Simulation summary

r²SCAN+rVV10 gives Zr$_2$O$_4$(CO$_2$) (space group R$\bar{3}$m, #166) a density of 3.99 g/cm³, an energy above competing phases of 190 meV/atom and a cohesive energy of 6.89 eV/atom.
PBEsol gives Ti$_3$Mn$_3$C (space group Fd$\bar{3}$m, #227) (remark: the magnetic order is undecided) a magnetic moment of 0.10 μB/atom.